We ran HSE06 on a neutral aluminum monovacancy (site 1 of 4) in In₂Al₄P₅Sb (P3m1) (pure-element reservoirs, 36-atom supercell) (remark: doubtful: it includes the strain energy of another functional's geometry) and found that its formation energy is 2.73 eV.
We ran r2SCAN on the (010) surface of Sc3InN4 (Pmmn) (11.3 Å film) and found that its electron affinity is 2.89 eV.
We ran r2SCAN+D3(BJ)-ATM on the (101̄0) NiAs-type NbS surface (d_slab = 14.1 Å) and found that its work function is 4.15 eV.
When Ru₁₀SiGe (C2/m) is calculated with PBEsol, the formation energy is 0.02 eV per atom.
We ran PET-OMat-S (machine-learned potential) on Sr5MgIn4 (P4/mmm) (remark: doubtful: it relaxed to a cell whose proportions differ from the given one's by over 8%) and found that its lowest optical phonon at the zone centre (negative if imaginary) is 34.40 cm⁻¹.
We ran r2SCAN+rVV10 on Ba substituting for Sr in Sr2NiZn2P3 (P63/mmc) (1 in 12) and found that its density of states within about 0.4 eV of the Fermi level is 0.313 states/eV per atom and its largest spin moment on one atom is 0.242 μB.
We ran HSE06 on bismuth substituting for sulfur (site 3 of 3) in hexagonal Ga₂S₃ (1 out of 18) and found that its substitution energy is 2.27 eV.
We ran PBEsol on BaTiPt (P4/nmm) and found that its lowest optical phonon at the zone centre (negative if imaginary) is 59.52 cm⁻¹.